crystal  space group  functional  remark  bulk modulus [GPa]
beta-lutetium borate  -  PET-OMAD-S (machine-learned potential)  -  110
ZrSi3C4  P-4m2  PET-MAD-S 1.6 (machine-learned potential)  doubtful: the cell is unstable against strain in DFT  192
Ta3Nb3S4  Amm2  rVV10  -  79
HgZnSe2  Cm  Stillinger-Weber (force field)  -  58
Ag2HgSnS3Se  Cm  PET-MAD-S 1.6 (machine-learned potential)  -  46
Zr2In2N  R-3m  PBEsol  -  114
Ca2LaY  P4mm  PBEsol  -  25
YInOSe2  P4/nmm  PBEsol  -  77
strontium metaborate  Cccm  HSE06  -  101
Ti4WMo3C4  R3m  PET-MAD-S 1.6 (machine-learned potential)  doubtful: the cell is unstable against strain in DFT  217
NbZn  P4/mmm  HSE06  -  151
Ti3WRu4  Pmmm  PET-MAD-S 1.6 (machine-learned potential)  -  176
LiThNSe  R-3m  PBE0-1/3  -  84
SrIr3B2  P6/mmm  PET-OMat-S (machine-learned potential)  -  214
Cu2AuIn2  P3m1  PBEsol  -  106
Cs3Nb2BiO9  P-3m1  PBEsol  -  144
PdGeSe4  P2/m  rVV10  -  40
CaAg3Ga2  Cmmm  MACE-MPA-0 (machine-learned potential)  -  60
FrTl2NbSe4  I-42m  PET-MAD-S 1.6 (machine-learned potential)  -  19
Rb3AlH6  Fm-3m  PBEsol  -  23
Ba2GaTaO6  Fm-3m  r2SCAN  -  173
scandium tantalate  C2/m  PBEsol  -  174
SiGeS2Se2  Imma  LDA  -  22
Be2CdZnO4  P3m1  PBEsol  -  146